Computed values

Calculations on Cd_{In} in cubic indium aluminum arsenide InAl3As4 (P-43m, #215) (chemically ordered alloy) with HSE06 (remark: not checked against measurements) yield a highest stable charge of 0.00 e and a lowest stable charge of -1 e. Calculations on the reaction ZrCp(NMe2)3 → Zr(C5H5)(NMe2)2* + NMe2* (dissociative adsorption) on bare β-Si3N4(0001) (periodic cell with a 1.50 nm² cross section) with r²SCAN+rVV10 (remark: this method missed its lab check on barriers) yield an activation barrier (from the adsorbed state) of 1.22 eV, a transition-state energy (relative to the separated reactants) of -5.38 eV and a reverse barrier of 0.38 eV. Calculations on the band of the symmetric C-H stretch of CH3 bonded to C (the higher in wavenumber of 2 such; one mode per cell) at the reacting site after the step ZnEt2 → ZnEt* + Et* on clean Ir(111) surface (lateral cell size 1.0 nm²) with r²SCAN+rVV10 (remark: such values missed their lab check in r2SCAN+rVV10; noisy force constants; the product may have lower forms) yield a harmonic wavenumber of 2985 cm-1, an anharmonic wavenumber (Morse estimate) of 2854 cm-1 and a harmonic wavenumber with D in place of H of 2145 cm-1. With r2SCAN, we obtain for the Si_{Ga}–Be_{Ga} pair in beta-Ga2O3 (C2/m, #12) (most stable geometry for each charge state) (remark: the supercell may bias an open shell's anisotropy; not checked against measurements) a lowest principal value of the elastic dipole (positive if it expands the crystal) (charge +1, Fermi level at the valence band top) of -14.7 eV, a middle principal value of the elastic dipole (positive if it expands the crystal) (charge +1, Fermi level at the valence band top) of -14.3 eV and a highest principal value of the elastic dipole (positive if it expands the crystal) (charge +1, Fermi level at the valence band top) of -11.2 eV. With r2SCAN, we obtain for P migration by the vacancy mechanism in zinc-blende CdTe (F-43m) (path: the lowest for long-range travel, on Te's site, paired with a vacancy of Te, charge +1) (remark: not checked against measurements) a lowest principal value of the saddle's elastic dipole less the ground state's orientation average (positive if it expands the crystal) of -10.6 eV, a middle principal value of the saddle's elastic dipole less the ground state's orientation average (positive if it expands the crystal) of -9.0 eV and a highest principal value of the saddle's elastic dipole less the ground state's orientation average (positive if it expands the crystal) of -1.2 eV. With HSE06 on r²SCAN geometries, we obtain for an O atom (bonded to 4 In at 2.15 to 2.28 Å) in a-InGaO (In:Ga = 3:1) (quenched structure 6, no defects) (remark: such values missed their lab check; a learned potential made the glass) a quadrupole coupling C_Q of ¹⁷O of 3.22 MHz. Calculations on the Ca–vacancy pair moving on the Be sublattice in wurtzite BeO (P6_3mc, #186) (path: the lowest for long-range travel within one plane, charge -2) with r2SCAN (remark: a rival form or path lies close; not checked against measurements) yield a migration volume (positive if pressure raises the barrier) of 1.8 Å³, a slope of the migration barrier with tensile biaxial strain in the (001) plane of 10 meV/%, a slope of the migration barrier with tensile strain under uniaxial stress along [100] (minimum over orientations) of -36 meV/% and a slope of the migration barrier with tensile strain under uniaxial stress along [100] (maximum over orientations) of 85 meV/%. With r2SCAN, we obtain for the Zr_{Al}–C_{O} pair in α-Al2O3 (most stable geometry for each charge state) (remark: not checked against measurements) a relaxation volume (charge +1, Fermi level at the valence band top) of 15.5 Å³, a relaxation volume (charge +1, Fermi level at the conduction band bottom) of 23.4 Å³, a slope of the formation energy with tensile biaxial strain in the (001) plane (charge +1, Fermi level at the valence band top) of -386 meV/%, a slope of the formation energy with tensile strain under uniaxial stress along [100] (charge +1, Fermi level at the valence band top, minimum over orientations) of -162 meV/% and a slope of the formation energy with tensile strain under uniaxial stress along [100] (charge +1, Fermi level at the valence band top, maximum over orientations) of -123 meV/%. Calculations on Hg_{Si} in 4H-SiC (P6_3mc, #186) (4H polytype, charge +1, spin 3/2, on the hexagonal site of Si, about C3v symmetry, nucleus: Hg with 4 C at 2.18 to 2.19 Å, part of the defect, 2.18 Å from the atom with the most spin) with DD-PBE0 on HSE06 geometries (remark: the isotropic part lacks core polarization) yield an isotropic ¹⁹⁹Hg hyperfine coupling a of -893 MHz and an axial ¹⁹⁹Hg hyperfine coupling b (A∥ = a + 2b) of 0.62 MHz. With binary-encounter-Bethe (BEB) theory on G0W0 levels//ωB97X-D3(BJ), we obtain for gaseous Ir(O2CH)3 (name: tris(formato)iridium) (remark: not checked against measurements) a total electron-impact ionization cross section at 10 eV of 0.195 Å², a total electron-impact ionization cross section at 12 eV of 0.815 Å², a total electron-impact ionization cross section at 15 eV of 2.71 Å², a total electron-impact ionization cross section at 20 eV of 6.65 Å², a total electron-impact ionization cross section at 30 eV of 13.2 Å² and a total electron-impact ionization cross section at 50 eV of 19.3 Å². With r²SCAN+rVV10, we obtain for Pca2₁ HfO2 with 12.5% Sc on cation sites, compensated by vacancies on 3.12% of O sites (Hf28Sc4O62 SQS (one configuration), (001) film strained biaxially by 0%, collective polarization reversal with role reversal of polar and spacer layers) a mean travel of the anions relative to the cations of 0.494 Å and an effective charge of an anion over its travel of -1.95 e. With HSE06//r²SCAN+rVV10, we obtain for the removal of one surface atom as TiBr4(g) on initially bare rutile TiO2(110), after replacing 5.2 O per nm² by 2 Br each (1.15 nm² cell) (remark: not checked against measurements; a rebuilt layer, which a real surface needn't reach; an upper bound; sensitive to the slab's thickness) a removal energy (at the easiest site found, with any ligands taken from the surface) of 0.52 eV. With r²SCAN+rVV10, we obtain for monoclinic (P21/c) Hf0.5Zr0.5O2 where La occupies 6.25% of the cation sites and H occupies 3.12% of the anion sites (zero stress, one Hf15Zr15La2O62H2 special quasirandom structure (SQS)) (remark: not checked against measurements) a shortest edge of the pseudocubic cell of 5.137 Å, a middle edge of the pseudocubic cell of 5.238 Å and a longest edge of the pseudocubic cell of 5.286 Å. With PBE0-D3(BJ)/SMD//B3LYP-D4, we obtain for the aqueous cleavage of the Si-O bond of Si(OH)3-OGe(OH)3 (a cluster model of SiGe's oxide) by F⁻ with NH4⁺ (1 M pre-complexed etchant, +3 explicit H2O, associative route) (remark: this method missed its lab check; the change with temperature is unreliable) a log10 of the Eyring rate per bond in s⁻¹ (80 °C, 1 mol/L of preassociated etchant) of 5.1. Calculations on an In atom (bonded to 5 O; 3.90 Å from the defect) at an O vacancy with one H 3.6 Å away (charge -1; as H on metal; the missing O was bonded to 2 In, 1 Ga and 1 Zn; the metals nearest to the vacant site are Zn at 1.8 Å, In at 1.8 Å, Zn at 2.5 Å, In at 2.7 Å and In at 3.5 Å) in amorphous phase of In-Ga-Zn-O with 4:1:1 cation stoichiometry with HSE06 on r²SCAN geometries (remark: such values missed their lab check, which had only other elements; a learned potential made the glass; it may ionize in a larger cell; metals trap two of the electrons, and in HSE06 such forms are almost never as stable as charge +1) yield a quadrupole coupling C_Q of ¹¹⁵In of -235 MHz. With r²SCAN+rVV10, we obtain for the reaction O-Si(OH)(OEt)2* + H2O → O-Si(OH)2(OEt)* + EtOH (co-reactant's ligand exchange; following O-H* + Si(OEt)4 → O-Si(OEt)3* + EtOH and then O-Si(OEt)3* + H2O → O-Si(OH)(OEt)2* + EtOH; the grafted Si is bonded to one O of the surface) on α-cristobalite SiO2(101) surface with 4.9 single silanol groups/nm² (periodic cell with a 1.63 nm² cross section) (remark: not checked against measurements) an adsorption energy before reaction (negative if bound) of -0.82 eV, a reaction energy (from the separated reactants to the separated products) of 0.32 eV, a reaction energy (from the separated reactants to the separated products, at the best site found) of 0.11 eV, a reaction energy (from the separated reactants to the adsorbed products, before desorption) of -0.72 eV and a desorption energy of the gaseous product of 1.04 eV.